| Formula | Symmetry | Theory | net magnetic moment μ [μB/atom] |
|---|---|---|---|
| trisodium niobate | P2/c | r²SCAN | 0.00 |
| ThVN₃ (thorium vanadium nitride) | Pnma | PBE | 0.00 |
| MnCuGe (manganese copper germanide) | F-43m | r²SCAN | 1.35 |
| TlY2Cl7 | R-3 | HSE06 | 0.00 |
| BaCo₂O₄ (barium cobalt oxide) | Pmmn | r²SCAN+U | 0.00 |
| BaCO₃·H₂O | P2₁/m | r²SCAN+rVV10 | 0.00 |
| intermetallic Y₆OsInSn | Immm | r²SCAN | 0.00 |
| LaLu₂Y₂S₅ (lanthanum lutetium yttrium sulfide) | I4/mmm | r²SCAN | 0.00 |